Within HSE06, NiCr$_2$GeO$_6$ (space group No. 146) is found to have a calculated direct band gap of 4.42 eV.
ordered ZnGa$_{0.5}$Al$_{2.5}$ (space group No. 63) was studied in r2SCAN, where its unscreened Drude plasma energy equals 7.53 eV, its minimum unscreened plasma energy over polarizations equals 6.78 eV, its energy of the lowest-lying plasmon equals 14.61 eV, its plasmonic figure of merit −ε′/ε″ at 633 nm equals 0.77, its percentage of solar radiation absorbed by an opaque slab equals 16 % and its fraction of daylight transmitted by a 10-nm-thick film equals 8 %.
Within r2SCAN shifted to the HSE06 gap, Ca$_2$AgF$_6$ (space group No. 2) is found to have a long-wavelength refractive index of 1.59, a high-frequency dielectric constant of 2.52, a refractive index at 589 nm of 1.62, an optical anisotropy Δn in the long-wavelength limit of 0.172, an optical anisotropy Δn (589 nm) of 0.210 and an Abbe coefficient of 19.
Within r2SCAN+rVV10 shifted to the HSE06 gap, K$_5$H$_4$Br (space group No. 166) is found to have a long-wavelength refractive index of 1.60, a high-frequency dielectric constant of 2.56, a refractive index at 589 nm of 1.64, an optical anisotropy Δn in the long-wavelength limit of 0.009, an optical anisotropy Δn (589 nm) of 0.010 and an Abbe coefficient of 21.